Calculated properties

## Mg14CdZnO16 (P4/mmm)
r2SCAN results
B0: 166 GPa

## AlSiCN (Pca21), temperature: 300
r2SCAN results
lattice thermal conductivity κL in the c direction at room temperature from the phonon BTE with the r2SCAN functional: 232.33 W m⁻¹ K⁻¹
r2SCAN isotope effect P = (κ_pure − κ_nat)/κ_nat on the lattice thermal conductivity at room temperature: 2.54 %

## Li2NiTiO4 (P2/m)
r²SCAN+U with the gap of HSE06, with independent particles results
imaginary part of the film's refractive index at 365 nm: 0.01
Re(ñ) of the film at 365 nm: 2.33

## orthorhombic GdScO3
Boltzmann equation in r²SCAN results
relative coherence contribution to the lattice thermal conductivity at room temperature (r2SCAN): 10.83 %
mean fractional phonon linewidth ⟨Γ/ω⟩ at room temperature from r²SCAN: 2.9 %